First-principles data

Compound, Space group, System, Method, Calculated direct band gap [eV]
PbSi5, C2/m, +2.4% biaxial strain in the (001) plane, B3PW91, 1.101